Simulation summary

K2WO3S (C2/m) by HSE06 -> calculated bandgap 4.6 eV